Q: What does HSE06 give for BaPtZn in P63/mmc?
A: The energy of formation is -0.72 eV per atom.

Task: estimate the GGA-PBEsol result for Cs5AgO2Te in #123.
Answer: energy of formation -1.01 eV per atom

Q: What does GGA-PBEsol give for MgPd2Cu in #123?
A: The energy of formation is -0.46 eV per atom.

Task: estimate the r²SCAN result for CaCuP in P63/mmc.
Answer: energy of formation -0.99 eV per atom

Task: estimate the r²SCAN result for Sr3BAsO3 in #194.
Answer: energy of formation -2.61 eV per atom

Q: What does LDA give for KMgSb in #129?
A: The energy of formation is -0.64 eV per atom.

Q: What does PBEsol+D3(BJ) give for BaSr2CaO4 in #65?
A: The energy of formation is -2.94 eV per atom.

When CsO4Cl (orthorhombic, Pnma) is measured, the formation enthalpy is -443 kJ/mol, or -0.765 eV/atom.
Q: What does HSE06 give for cubic CsO4Cl in F-43m?
A: The energy of formation is -0.70 eV per atom.

Q: What does r²SCAN+SOC give for Y2SnC in #166?
A: The energy of formation is -0.71 eV per atom.

Q: What does TPSS give for Mg3GeO in #74 (remark: doubtful: it includes the strain energy of another functional's geometry)?
A: The energy of formation is -1.16 eV per atom.

Q: What does vdW-DF-cx give for LuRhPtAu in #47 (remark: doubtful: it includes the strain energy of another functional's geometry)?
A: The energy of formation is -0.81 eV per atom.

Task: estimate the r²SCAN result for TiSn2Se6 in C2/m (remark: doubtful: it includes the strain energy of another functional's geometry).
Answer: energy of formation -0.67 eV per atom

Task: estimate the SevenNet-0 (machine-learned potential) result for Sr2ScO4 in #139.
Answer: energy of formation -2.83 eV per atom

Task: estimate the MACE-MPA-0 (machine-learned potential) result for Ta4Pd5Pt in #65.
Answer: energy of formation -0.40 eV per atom

Task: estimate the GGA-PBEsol result for Hg2Zn3S4Se in #119.
Answer: energy of formation -0.55 eV per atom

Q: What does r²SCAN give for BaSrZn2SiAl in #156?
A: The energy of formation is -0.35 eV per atom.